Computed values

With LDA, we obtain for ScPt5Sb (No. 123) (remark: doubtful: it includes the strain energy of another functional's geometry) a heat of formation of -0.7 eV per atom.
Calculations on Zr4WMn5 (No. 123) with PET-OMat-S (machine-learned potential) yield a heat of formation of -0.1 eV per atom.
Calculations on Ta2CrGe3C6 (No. 156) with MACE-MPA-0 (machine-learned potential) yield a heat of formation of 0.3 eV per atom.
Calculations on Ta2Mo5 (I4/mmm) with PBEsol yield a heat of formation of -0.1 eV per atom.